{"formula": "H in Rh containing 2000 ppm Ir at 150 °C and +0.75 GPa", "xc": "PBE", "remark": "positive pressure is hydrostatic tension", "migration energy barrier [eV]": 0.474, "trap-site binding energy [eV]": -0.0125}